Calculated properties

In3P2As (space group P3m1), neutral As vacancy, 24-atom cell, from the pure elements | PW91 (remark: doubtful: it includes the strain energy of another functional's geometry) | E$_f$ 2.07 eV
Al$_5$Ga$_2$P$_2$As$_5$ (space group Cm), neutral $\mathrm{V_{As}}$ center (site 1 of 5), supercell size: 42 atoms, reference: pure elements | PBE | E$_f$ 3.94 eV
In3GaSe3S (space group P3m1), neutral Ga interstitial, 32-atom cell, from the pure elements | PBE+D3(BJ) (remark: doubtful) | E$_f$ 1.02 eV
CsCl-type HgLi, neutral $\mathrm{V_{Li}}$ center, lithium-rich, 32 atoms/cell | PET-OMAD-S (machine-learned potential) | E$_f$ 1.06 eV
Zr$_2$GeSiO$_8$ (space group P$\bar{4}$m2), neutral $\mathrm{Ge_{Zr}}$ center, supercell size: 24 atoms, reference: pure elements | r2SCAN (remark: doubtful: it includes the strain energy of another functional's geometry) | E$_f$ 6.22 eV
BiAs (space group R3m), neutral As vacancy, 32-atom cell, As-rich | PET-MAD-S 1.6 (machine-learned potential) | E$_f$ 0.99 eV
Al$_3$PAs$_2$ (space group I$\bar{4}$m2), neutral $\mathrm{V_{P}}$ center, supercell size: 30 atoms, reference: pure elements | SevenNet-l3i5 (machine-learned potential) | E$_f$ 3.85 eV
ilmenite-type NiMnO$_3$, neutral $\mathrm{V_{Mn}}$ center, supercell size: 40 atoms, reference: pure elements | r2SCAN+rVV10 (remark: doubtful: it includes the strain energy of another functional's geometry) | E$_f$ 8.70 eV
Ga4AlAs5 (space group Cm), neutral As interstitial, 30-atom cell, from the pure elements | LDA | E$_f$ 3.28 eV
trigonal Te (space group P3$_1$21), neutral $\mathrm{H_{i}}$ center, supercell size: 27 atoms, reference: pure elements | PBEsol+D3 (remark: doubtful: it includes the strain energy of another functional's geometry) | E$_f$ 0.68 eV
Si4CGe3 (space group R3m), neutral Si vacancy (site 1 of 4), 32-atom cell, from the pure elements | PBEsol | E$_f$ 1.75 eV
MoW$_3$O$_{12}$ (space group P4), neutral $\mathrm{V_{W}}$ center (site 2 of 3), supercell size: 32 atoms, reference: pure elements | PBEsol | E$_f$ 17.41 eV
NbLaO$_4$ (space group I4$_1$/a), neutral $\mathrm{Ar_{i}}$ center, supercell size: 24 atoms, reference: pure elements | PET-OMat-S (machine-learned potential) | E$_f$ 4.70 eV
rhombohedral graphite (C), neutral $\mathrm{V_{C}}$ center, supercell size: 32 atoms, reference: pure elements | LDA (remark: doubtful: it includes the strain energy of another functional's geometry) | E$_f$ 8.51 eV; vs lab value: C (graphite, P63/mmc): vacancy formation energy 7 eV (for C)
Ag3Cd (space group P63/mmc), neutral Cd vacancy, 24-atom cell, Ag-rich | LDA (remark: doubtful: it includes the strain energy of another functional's geometry) | E$_f$ 1.36 eV
Mo$_4$Se$_3$Te$_5$ (space group Cm), neutral $\mathrm{V_{Se}}$ center (site 2 of 3), supercell size: 24 atoms, reference: pure elements | rVV10 | E$_f$ 3.02 eV
Ti$_2$CGe MAX phase (space group P6$_3$/mmc), neutral $\mathrm{V_{Ti}}$ center, supercell size: 32 atoms, reference: pure elements | r2SCAN (remark: doubtful) | E$_f$ 4.62 eV
In2YAlN4 (space group P3m1), neutral In vacancy (site 2 of 2), under +1.5% of biaxial strain in the (0001) plane (on the ordered crystal's own axes), 32-atom cell, from the pure elements | PBE | E$_f$ 5.72 eV
Zn$_3$Cd$_2$S$_4$Se (space group R3m), neutral $\mathrm{V_{Zn}}$ center (next to 4 S), supercell size: 40 atoms, reference: pure elements | PBE | E$_f$ 3.88 eV
SnAu$_2$S$_3$ (space group Cc), neutral $\mathrm{V_{Au}}$ center (site 2 of 2), supercell size: 36 atoms, reference: pure elements | PBE | E$_f$ 1.10 eV
Hf$_3$Zr$_3$N$_8$ (space group Imm2), neutral $\mathrm{Hf_{i}}$ center, supercell size: 28 atoms, reference: pure elements | MACE-MPA-0+D3(BJ) (machine-learned potential) | E$_f$ -0.95 eV
SnSi$_2$CGe$_2$ (space group P3m1), neutral $\mathrm{V_{Sn}}$ center, supercell size: 24 atoms, reference: pure elements | r2SCAN | E$_f$ 4.02 eV
Al$_3$Ga$_2$InN$_6$ (space group P3m1), neutral $\mathrm{V_{Ga}}$ center (site 2 of 2), supercell size: 36 atoms, reference: pure elements | SevenNet-l3i5 (machine-learned potential) | E$_f$ 6.91 eV
GaScN$_2$ (space group Cm), neutral $\mathrm{O_{i}}$ center, (11$\bar{2}$0) biaxial strain ε = +1%, 32-atom cell, relative to the pure elements | PBE | E$_f$ -0.45 eV